First-principles data

Formula, Space group, System, Functional, Remark, Result
LuZnNO, "P4/mmm, no. 123", -, PET-OMat-S (machine-learned potential), -, elastic constant C44 113.5 GPa; Poisson's ratio (Hill) 0.224; longitudinal wave speed cL in a polycrystal 5.739 km/s; polycrystalline transverse sound velocity 3.423 km/s; Debye temperature from elastic wave velocities 491.1 K
Ag₂HgGeSe₃Te, "Cm, no. 8", -, DFT-r2SCAN, -, softest optical mode frequency at q = 0 (negative if unstable) 13.95 cm^-1
In₂Al₂S₂TeSe, "Pm, no. 6", -, DFT-HSE06, -, calculated energy band gap 1.76 eV
Li₂InAlSe₄, "I4̄, no. 82", -, DFT-HSE06, -, calculated minimum direct band gap 3.208 eV; hole effective mass (harmonic mean over directions) 0.659 m0
CaAu₂O₄, "I4₁/a, no. 88", -, HISS+SOC, -, calculated energy band gap 4.22 eV
Pd3Au, I4/mmm, at 4 GPa, DFT-r2SCAN, -, softest optical mode frequency at q = 0 (negative if unstable) 126.9 cm^-1
Sr₂CdO₃, "I4/mmm, no. 139", under 16 GPa, DFT-PBEsol, -, volume 13.8 Å^3/atom
Na₂AgRhCl₆, "R3, no. 146", -, DFT-PBEsol, -, elastic constant C33 18.11 GPa; elastic constant C44 5.40 GPa; Poisson's ratio (Hill) 0.316; longitudinal wave speed cL in a polycrystal 2.910 km/s; polycrystalline transverse sound velocity 1.510 km/s; Debye temperature from elastic wave velocities 173.1 K
LaAuTe2, C2/m, -, DFT-r2SCAN, -, volume 35.0 Å^3/atom
HfGe, "Cmcm, no. 63", -, DFT-r2SCAN, without LO-TO splitting, highest optical phonon frequency at Γ 235 cm^-1
HfTaSi, "Ima2, no. 46", fixed HfZrSi cell, PET-OMat-S (machine-learned potential), -, softest optical mode frequency at q = 0 (negative if unstable) 83.70 cm^-1
Pt₂RhAl, "P4/mmm, no. 123", -, optB86b-vdW, -, softest optical mode frequency at q = 0 (negative if unstable) 92.90 cm^-1